DFT results

With r2SCAN+rVV10, we obtain for the band of the O-H stretch of hydrogen-bonded OH bonded to Si (the lower in wavenumber of 2 such; one mode per cell) at the reacting site after the step O-H* + SiMe3(NMe2) → O-SiMe3* + HNMe2 on α-quartz SiO$_2$(0001) with 9.7 geminal silanols per nm² (1.4 nm² cell) (remark: the product may have lower forms) an average length of the stretching bonds of 0.984 Å, a longitudinal interatomic force constant (Cartesian IFC) of the bond of 39.2 eV/Å² and a H···O hydrogen-bond length of 1.73 Å.